At the r²SCAN level, a Zn atom (bonded to 4 O; 3.73 Å from the defect) at an O vacancy (charge 0; the missing O was bonded to 1 In and 2 Zn; nearest metals Zn at 1.4 Å, Zn at 1.7 Å, In at 1.9 Å, Zn at 3.4 Å and Zn at 3.5 Å) in amorphous In-Zn oxide (In:Zn = 1:1) (remark: not checked against measurements; a learned potential made the glass; with the core hole its sign may differ) shows a ΔEB(Zn 1s, initial state) with respect to the pristine-film Zn average of -0.01 eV and a defect-induced initial-state shift in the Zn 1s binding energy of the same atom of -0.08 eV.
According to LAK on r²SCAN geometries, a Ga atom (bonded to 4 O; 3.23 Å from the defect) at an O vacancy (charge +2; the missing O was bonded to 1 In and 2 Ga; nearest metals Ga at 2.0 Å, In at 2.4 Å, Ga at 3.0 Å, Ga at 3.1 Å and Ga at 3.2 Å) in non-crystalline In–Ga–Zn oxide with [In]:[Ga]:[Zn] = 1:2:1 (remark: such values missed their lab check; a learned potential made the glass) has a ⁷¹Ga quadrupole coupling constant (C_Q) of 13.2 MHz.
According to LAK on r²SCAN geometries, an In atom (bonded to 6 O; to 5 O without the defect; 2.98 Å from the defect) at an O vacancy (charge +2; the missing O was bonded to 2 In and 1 Ga; nearest metals In at 2.2 Å, Ga at 2.8 Å, In at 3.0 Å, Zn at 3.2 Å and Ga at 3.3 Å) in non-crystalline In–Ga–Zn oxide with [In]:[Ga]:[Zn] = 1:3:2 (remark: such values missed their lab check, which had only other elements; a learned potential made the glass) has an indium-115 quadrupolar coupling C_Q of 328 MHz.
At the B3LYP-D4/C-PCM level, the first transition state in the aqueous cleavage of the In-O bond of In(OH)2(H2O)-OIn(OH)2(H2O) (a cluster model of In2O3) by HO2⁻ (keeping its O-O bond) (3 further explicit waters, etchant at 1 mol/L, a path on which the metal first binds the new group; at this point: In-O forms) shows a length of the In–O bond to the leaving group of 2.175 Å, a magnitude of the imaginary wavenumber of 80 cm-1, an indium–oxygen separation along the forming bond of 3.105 Å and a ∠(incoming group···central atom–leaving group) of 84 deg.
According to PBEsol on rescaled r²SCAN geometries, cleavage through a sheet of interstitial Fe in the (111) plane of Si in Fd-3m (Γ_Fe = 1.95 nm⁻² (1 per 4 primitive 2D cells), cell charge q = 0, cleaved between atomic planes spaced by 2.36 Å) (remark: not checked against measurements; may depend on the slab's thickness; less certain, as the guest may lift the face's reconstruction) has a relative change in relaxed work of separation with respect to the pure crystal of 1.7 % and an energy per unit cross-sectional area to cleave into two relaxed surfaces of 2.88 J m-2.
At the harmonic transition-state theory on rev-vdW-DF2 level, the elementary step Rh(CH2CHCH2)(CO)2* + O* ⟶ Rh(CH2CHCH2)(CO)* + CO2* on O-precovered Rh(211) at 7.5 O per nm² (slab cell with a surface area of 1.07 nm²) (remark: this method missed its lab check on clean surfaces' barriers; the layer rearranges into a higher form than its reference, and a lower one may exist; the barrier may be too low, as DFT didn't follow the whole path; DFT didn't follow the whole path; may be too fast, as any rise to the separated fragments isn't counted) shows a log10 of the forward rate constant in s⁻¹ at 200 °C, per site at unit coverages of -0.9, a log10 of the forward rate constant in s⁻¹ at 300 °C, per site at unit coverages of 1.5 and a log10 of the forward rate constant in s⁻¹ at 400 °C, per site at unit coverages of 3.3.
According to ωB97M-V/SMD//B3LYP-D4, transition state 3 of HF/H3O⁺ attack on the Zr-O bond of the ZrO2 model cluster Zr(OH)3-OZr(OH)3 in water (3 further explicit waters, etchant at 1 mol/L, its parts already together, a path on which the metal first binds the new group; at this point: Zr-O breaks) has a WBI of the Zr–O bond to the leaving group of 0.05, an IAO charge on the central Zr atom of 1.85 e and a q_IAO(leaving O) of -0.81 e.
According to LAK on r²SCAN geometries, an O atom (bonded to 2 Ga and 1 Zn; 3.21 Å from the defect) at an O vacancy with one H 2.1 Å away (charge -1; as H on metal; the missing O was bonded to 1 Ga and 2 Zn; the metals nearest to the vacant site are Zn at 1.4 Å, Ga at 1.6 Å, Zn at 2.8 Å, Zn at 3.4 Å and Zn at 3.6 Å) in am-InGaZnO4 (remark: such values missed their lab check; a learned potential made the glass; metals trap two of the electrons, and in HSE06 such forms are almost never as stable as charge +1; the sign means little, as η is near 1) has a nuclear quadrupole coupling constant C_Q of ¹⁷O of -2.71 MHz.
At the r²SCAN level, an In atom (neighbours O at 2.01, 2.10, 2.15, 2.22 and 2.51 Å; nearest metal In at 3.15 Å; 2.44 Å from the defect) at an O vacancy (charge +2; the missing O was bonded to 3 In; nearest metals In at 2.1 Å, In at 2.2 Å, In at 2.4 Å, In at 2.8 Å and In at 3.3 Å) in am-In2O3 (remark: not checked against measurements; a learned potential made the glass; without the cell's charged background, about 0.2 eV higher per unit of positive charge; with the core hole its sign may differ) shows a ΔEB(In 1s, initial state) with respect to the pristine-film In average of 0.66 eV and a defect-induced initial-state shift in the In 1s binding energy of the same atom of 0.69 eV.
At the HSE06 at r²SCAN's lattice level, a missing O atom adjacent to Si substituting for Zr in m-ZrO2 (charge +2, at a 4-fold site of O and a 3-fold site of O, C1 symmetry, local vibrational mode: the 2nd highest of 2) (remark: its lab check passed, but had no case like this; may lie within the host's longitudinal optical band) shows a harm. freq. of 838 cm-1.
According to harmonic transition-state theory on rev-vdW-DF2, SiH2I2* dissociation to SiHI2* and H* on the Ni/Si-terminated NiSi(111) surface at a preadsorbed I coverage of 5.2 nm⁻² (slab cell with a surface area of 1.16 nm²) (remark: this method missed its lab check on clean surfaces' barriers; the layer rearranges into a higher form than its reference, and a lower one may exist) has a log10 of the reactive sticking probability at 300 °C, assuming no blocking by the layer of -7.4.
According to transition-state theory with Eckart tunneling on PBE0-D3(BJ)//ωB97X-D3(BJ), the gas-phase protolysis WH2Cp2 + (CH3)2NNH2 → WH(CH3N(CH3)NH)Cp2 + H2 (remark: the same calculation in ωB97M-V missed its lab check on rates) has a log10 k at 100 °C (high-pressure limit, k in cm³ molecule⁻¹ s⁻¹) of -51.8, a log10 k at 200 °C (high-pressure limit, k in cm³ molecule⁻¹ s⁻¹) of -44.1, a log10 k at 300 °C (high-pressure limit, k in cm³ molecule⁻¹ s⁻¹) of -39.0 and a log10 k at 400 °C (high-pressure limit, k in cm³ molecule⁻¹ s⁻¹) of -35.4.
According to r²SCAN+rVV10, one He atom in amorphous Y2O3 (at one cell's bottleneck, in a ring of 3 Y and 3 O atoms, centred 1.92 Å from the nearest atom of the undisturbed glass, closest contact He to O 2.08 Å, at the transition state) (remark: a learned potential made the glass; bonds of the glass change) has an atoms-in-molecules (AIM) charge on helium of -0.05 e, a maximum atomic displacement of the glass of 0.69 Å and an energy cost of deforming the glass of 0.31 eV.
At the harmonic transition-state theory on rev-vdW-DF2 level, the surface step BH2OC(CF3)(CHC(CF3)(O))* → BHOC(CF3)(CHC(CF3)(O))* + H* on the Ir(211) surface (remark: this method missed its lab check on barriers; a bond is so stretched that an adsorbate may be little more than its pieces; a lower, chelated state may have been missed; the barrier may be far too high, as the path may not begin at the reactant's lowest pose) shows a 200 °C forward rate constant, log10(k/s⁻¹) of 10.0, a 300 °C forward rate constant, log10(k/s⁻¹) of 10.4 and a 400 °C forward rate constant, log10(k/s⁻¹) of 10.7.
According to ωB97M-V//r²SCAN+rVV10, the reaction O-H* + Cu(dmap)2 → O-Cu(dmap)* + Hdmap (first ligand exchange; dmap = 1-dimethylamino-2-propoxo) on hydroxylated monoclinic HfO2(-111), with 2.3 terminal OH and 2.3 bridging OH per nm² (1.31 nm² cell) (remark: not checked against measurements) has a precursor-state adsorption energy before reaction (negative = bound) of -2.42 eV, a ΔE_rxn from the separated reactants to the separated products of -0.52 eV, a reaction energy from separated reactants to separated products, best site found of -1.54 eV, an E(adsorbed products) − E(separated reactants), before desorption of -2.85 eV and an energy needed to release the adsorbed product into the gas phase of 2.32 eV.
At the TASK on r²SCAN geometries level, V-substituted 3C-SiC (F-43m) at a doping level of 1.5×10²¹ atoms/cm³ (3.12% of C lattice positions) (neutral dopants in a periodic supercell, lattice constants fixed at the undoped r2SCAN values, 3m site symmetry, without SOC) (remark: not checked against measurements; the valence band edge is ill-defined) shows a minority-channel V d-level centroid in the conduction band, E − E_VBM of 4.01 eV, an onset of the minority-spin V d-derived conduction-band states above the VBM of 2.30 eV, a top of the minority-spin-channel V d band inside the conduction band, referenced to the VBM of 5.86 eV, a minority-spin V d-level occupancy in the CB of 0.0 % and a V-projected weight of the minority-spin V d level within the conduction band of 37 %.